Calculated properties

r2SCAN predicts that BaCu2S2 (P-3m1) has a theoretical E_g of 1.15 eV. Measurements on BaCu2S2 (α, Pnma) find a band gap of 2.3 eV.